Calculated properties

monoclinic HfO2 (space group P2_1/c), W–Mg complex (W_Hf–Mg_Hf), charge state 0 by r2SCAN meta-GGA -> q_Bader(O) for one atom 1.2 Å from the defect center -1.20 e, q_Bader(O) for one atom 1.4 Å from the defect center -1.11 e, q_Bader(O) for one atom 2.4 Å from the defect center -1.17 e, q_Bader(O) for one atom 2.5 Å from the defect center -1.32 e, O Bader charge (mean of 2 atoms, 2.7 Å from defect centre) -1.33 e, q_Bader(O) for one atom 3.0 Å from the defect center -1.38 e